Computed values

dysprosium vanadate (space group I41/a), (001) surface, 5.6 Å thin film / PBEsol / electron affinity 5.72 eV